Simulation summary

Task: estimate the r2SCAN on r2SCAN+rVV10 geometries result for a C atom (in C6H16HfN2O; bonded to 2 H, N and C; one of 2 alike) of the adsorbed product of the step O-Hf(NEtMe)3* + O → O-HfO(NEtMe)2* + NEtMe (earlier: Hf(NEtMe)4 binds at O-H and loses NEtMe as HNEtMe) on OH-terminated α-cristobalite SiO2(101) bearing 4.9 single Si–OH groups per square nanometer (surface concentration Γ = 0.61 nm⁻²) (remark: the product may have lower forms).
Answer: Bader charge of C (ground state) 0.38 e, Bader charge of C (with the core hole, counting its charge) -0.72 e, adsorbate's gain of Bader electrons with the core hole (which overstates the charge transfer) 0.10 and range of the initial-state C 1s shifts over the like atoms (highest less lowest) 0.16 eV

Q: What does DFT-r2SCAN give for an O atom (bonded to 1 In and 3 Zn; 3.00 Å from the defect) at interstitial H (charge -1; as H on metal; nearest metals Zn at 1.6 Å, Zn at 1.7 Å, Zn at 2.8 Å, Zn at 3.1 Å and Zn at 3.2 Å) in amorphous In-Zn oxide (In:Zn = 1:3) (remark: not checked against measurements; a learned potential made the glass; usually not the lowest form at this charge; includes a lasting rearrangement of the glass; without the cell's charged background, about 0.2 eV higher per unit of positive charge; with the core hole its sign may differ)?
A: The initial-state O 1s binding-energy shift (relative to its element's mean in the defect-free film) is 0.26 eV and the initial-state O 1s binding-energy shift (relative to the same atom without the defect) is -0.18 eV.

Task: estimate the optB88-vdW//rev-vdW-DF2 result for SiH3 on IrSi(011) (axes b < a < c), Si termination, precovered with 8.9 Cl per nm² (periodic surface cell of 1.57 square nanometres) (remark: the same calculation in rev-vdW-DF2 missed its lab check on clean surfaces; an adsorbed state may be short-lived).
Answer: change in adsorption energy from the clean surface (positive if weaker) 0.32 eV

Task: estimate the DFT-r2SCAN result for B-segregated Rh(111)/Ti(0001) coincidence interface (interfacial solute density of one atom per 1.00 nm², 16:13 surface cells in coincidence at 13.9°, titanium layer strained by 1.6% and 1.6%) (remark: not checked against measurements; an idealized interface, with no sites tried inside the Ti; a lower structure may exist; a lower, rearranged form on a fracture surface isn't counted; the conductor would break within itself first).
Answer: free-surface segregation energy from an interstitial site in bulk Rh (negative if bound) (solute on the Rh fracture surface) -0.34 eV